HfNi7 (#187); r2SCAN; magnetic moment per atom 0.31 μB/atom
alpha-tellurium dioxide (#92); HSE06 (remark: doubtful: two programs disagree under PBEsol); mean distance to the closest neighbouring atom 1.870 Å; minimum distance from O to its nearest neighbors 1.870 Å
C18H10Cl2N2O4 (#14), under 3 GPa; r²SCAN+D3(BJ); lowest optical-branch frequency at the BZ center (negative for an imaginary mode) 52.50 cm^-1
β-lithium nitride, [11-20]–[1-100] shear strain: +1.5%; LDA; electron effective mass 0.32 m0
K5PdAgO2 (#123); MACE-MPA-0 (machine-learned potential); bulk modulus 16 GPa
In2BiSbO8 (#71); r2SCAN; G_H 71.88 GPa; modulus of elasticity (Hill average) 189.2 GPa; VRH Poisson's ratio 0.317; longitudinal acoustic velocity (polycrystalline average) 6.012 km s⁻¹; transverse wave speed c_T in a polycrystalline solid 3.115 km s⁻¹
Cd2STe (#160); HSE06; computed energy gap 0.84 eV
Ag6PNbS8 (#115); PBEsol; V/N 28.3 Å^3/atom
Cs5AgAs2 (R-3m); HSE06; electron effective mass 0.21 m0
Rb2SI4 (#139), in the Rb2SBr4 lattice; AM05; harmonic mean of the directional hole effective masses 0.565 m0
LiSmS2 (#227); PBEsol; V/N 20.7 Å^3/atom
B1 indium nitride; HSE06; VRH Poisson's ratio 0.256; longitudinal acoustic velocity (polycrystalline average) 6.322 km s⁻¹; transverse wave speed c_T in a polycrystalline solid 3.621 km s⁻¹; Debye temperature from elastic wave velocities 516.5 K; vs expt.: InN (wurtzite, P63mc): Debye temperature 660 K (calorimetric, calorimetry)
Fe3Co (#10); BEEF-vdW; V/N 11.7 Å^3/atom
TiFe3Al2 (#123), (001) in-plane biaxial strain of -1.2%; AM05; magnetic moment per atom 0.22 μB/atom
Ti3Pt3Ge2Si (Imm2); HSE06; computed smallest direct gap 1.808 eV
ScIn4 (#11), in the YIn4 lattice; TM; D(E) averaged from about 0.2 eV below to about 0.2 eV above E_F 0.504 states/eV per atom
NbCo2Sb (#225); r2SCAN; density 9.393 g/cm3; mean distance to the closest neighbouring atom 2.673 Å; cell length a 6.172 Å; Sb-site bond length averaged over the 8 nearest neighbours 2.673 Å
CrRh (Amm2); PBEsol; formation enthalpy -0.06 eV/atom
W2AlInS8 (#8); r2SCAN; S-site bond distance averaged over the first neighbor shell 2.480 Å
SrCuBi (#187); PBEsol; V/N 27.2 Å^3/atom
BAl4As4Sb (#119); PET-OMat-S (machine-learned potential); formation enthalpy -0.16 eV/atom
MgCu2GeTe4 (#25); PET-OMat-S (machine-learned potential); V/N 29.2 Å^3/atom
GaB4As3PSb (#1), under 12 GPa; PBEsol; V/N 14.2 Å^3/atom
Na2AgAuS2 (P-6m2); PET-OMat-S (machine-learned potential) (remark: doubtful: the cell is unstable against strain in DFT); c11 84.20 GPa; c12 88.10 GPa; c13 15.99 GPa; c33 27.12 GPa; c44 7.97 GPa
NdIr2Cd (#51); MACE-MPA-0 (machine-learned potential); lowest optical-branch frequency at the BZ center (negative for an imaginary mode) 37.17 cm^-1
MnLi3Zn4 (#123); MACE-MPA-0 (machine-learned potential); c44 43.26 GPa; VRH Poisson's ratio 0.286; longitudinal acoustic velocity (polycrystalline average) 3.823 km s⁻¹; transverse wave speed c_T in a polycrystalline solid 2.093 km s⁻¹; Debye temperature from elastic wave velocities 283.8 K
Fe8Si (#139), spin polarization neglected; HSE06; computed energy gap 0.00 eV
FeNiF6 (#148), under 8 GPa; SevenNet-0 (machine-learned potential); V/N 10.6 Å^3/atom
Ta2Pd2AlIn (#115); SevenNet-l3i5 (machine-learned potential); c44 23.94 GPa; VRH Poisson's ratio 0.402; longitudinal acoustic velocity (polycrystalline average) 4.252 km s⁻¹; transverse wave speed c_T in a polycrystalline solid 1.719 km s⁻¹; Debye temperature from elastic wave velocities 216.3 K
Mg2PbZnSe4 (#6); r2SCAN (remark: doubtful); harmonic mean of the directional hole effective masses 0.506 m0
HfSn2ZrS8 (#12); rMS-RPBEl; V/N 24.6 Å^3/atom
Ca2PbCl6 (#162), (0001) in-plane biaxial strain of -0.75%; SOGGA11-X; computed smallest direct gap 6.700 eV